First-principles data

rhombohedral Na2ReCl6 [R-3] was studied in r²SCAN+rVV10, where its conduction-band density-of-states effective mass equals 7.0 m₀, its effective density of states for electrons at T = 300 K equals 4.7e+20 cm^-3, its separation between the lowest conduction band and the next one of the same spin equals 0.02 eV, its hole effective mass m_p* equals 3.2 m₀, its hole density-of-states effective mass equals 3.5 m₀ and its 300 K effective density of valence-band states N_V equals 1.6e+20 cm^-3.
orthorhombic Cs3TlTe4 [Immm] was studied in r²SCAN+rVV10, where its conduction-band density-of-states effective mass equals 1.5 m₀, its effective density of states for electrons at T = 300 K equals 4.6e+19 cm^-3, its energy difference between the first and second conduction bands equals 1.16 eV, its hole effective mass m_p* equals 2.2 m₀, its hole density-of-states effective mass equals 6.9 m₀ and its 300 K effective density of valence-band states N_V equals 4.6e+20 cm^-3.
Within r²SCAN+rVV10, trigonal KSrPuCl6 [P-31c] is found to have a conduction-band density-of-states effective mass of 21 m₀, an effective density of states for electrons at T = 300 K of 2.3e+21 cm^-3, a separation between the lowest conduction band and the next one of the same spin of 0.00 eV, an energy separation to the opposite-spin conduction band minimum of 1.65 eV, a hole density-of-states effective mass of 24 m₀ and a 300 K effective density of valence-band states N_V of 3e+21 cm^-3.
Within r²SCAN+U, monoclinic Rb3CuMn2Cl9 [C2/m] is found to have a conduction-band density-of-states effective mass of 0.88 m₀, an effective density of states for electrons at T = 300 K of 2.1e+19 cm^-3, a separation between the lowest conduction band and the next one of the same spin of 3.55 eV, a hole effective mass m_p* of 1.6 m₀, a hole density-of-states effective mass of 3.5 m₀ and a 300 K effective density of valence-band states N_V of 1.6e+20 cm^-3.
Within DFT-r2SCAN, orthorhombic Y2P4O13 [C2221] is found to have a conduction-band density-of-states effective mass of 0.56 m₀, an effective density of states for electrons at T = 300 K of 1.1e+19 cm^-3, an energy difference between the first and second conduction bands of 0.51 eV, a hole effective mass m_p* of 4.8 m₀, a hole density-of-states effective mass of 6.4 m₀ and a 300 K effective density of valence-band states N_V of 4e+20 cm^-3.
Within r²SCAN+U, MnFe(PO4)2 [P21/m] is found to have a conduction-band density-of-states effective mass of 3.3 m₀, an effective density of states for electrons at T = 300 K of 1.5e+20 cm^-3, a separation between the lowest conduction band and the next one of the same spin of 0.35 eV, a hole effective mass m_p* of 1.7 m₀, a hole density-of-states effective mass of 3.4 m₀ and a 300 K effective density of valence-band states N_V of 1.6e+20 cm^-3.
CoFe(PO4)2 [P1] was studied in r²SCAN+U, where its conduction-band density-of-states effective mass equals 5.6 m₀, its effective density of states for electrons at T = 300 K equals 3.4e+20 cm^-3, its separation between the lowest conduction band and the next one of the same spin equals 0.55 eV, its energy separation to the opposite-spin conduction band minimum equals 0.16 eV, its hole effective mass m_p* equals 3.9 m₀ and its hole density-of-states effective mass equals 4.8 m₀.
Within r²SCAN+rVV10, K2NaAlBi2 [Ibam] is found to have a conduction-band density-of-states effective mass of 0.11 m₀, an effective density of states for electrons at T = 300 K of 9.1e+17 cm^-3, an energy difference between the first and second conduction bands of 0.55 eV, a hole effective mass m_p* of 1.5 m₀, a hole density-of-states effective mass of 4.7 m₀ and a 300 K effective density of valence-band states N_V of 2.5e+20 cm^-3.
cubic In3AlAs4 [P-43m] was studied in r²SCAN+rVV10, where its conduction-band density-of-states effective mass equals 0.056 m₀, its effective density of states for electrons at T = 300 K equals 3.3e+17 cm^-3, its energy difference between the first and second conduction bands equals 1.07 eV, its hole effective mass m_p* equals 0.51 m₀, its hole density-of-states effective mass equals 2.0 m₀ and its 300 K effective density of valence-band states N_V equals 7.2e+19 cm^-3.
Within DFT-r2SCAN, orthorhombic LaTmO3 [Pnma] is found to have a conduction-band density-of-states effective mass of 3.4 m₀, an effective density of states for electrons at T = 300 K of 1.6e+20 cm^-3, an energy difference between the first and second conduction bands of 0.11 eV, a hole effective mass m_p* of 2.8 m₀, a hole density-of-states effective mass of 6.9 m₀ and a 300 K effective density of valence-band states N_V of 4.6e+20 cm^-3.
rhombohedral Ag2HfTeO6 [R3] was studied in DFT-r2SCAN, where its conduction-band density-of-states effective mass equals 0.37 m₀, its effective density of states for electrons at T = 300 K equals 5.6e+18 cm^-3, its energy difference between the first and second conduction bands equals 2.74 eV, its hole effective mass m_p* equals 4.0 m₀, its hole density-of-states effective mass equals 13 m₀ and its 300 K effective density of valence-band states N_V equals 1.2e+21 cm^-3.
Within DFT-r2SCAN, triclinic ZnGa3ON3 [P1] is found to have a conduction-band density-of-states effective mass of 0.18 m₀, an effective density of states for electrons at T = 300 K of 1.8e+18 cm^-3, an energy difference between the first and second conduction bands of 1.78 eV, a hole effective mass m_p* of 0.87 m₀, a hole density-of-states effective mass of 2.3 m₀ and a 300 K effective density of valence-band states N_V of 8.6e+19 cm^-3.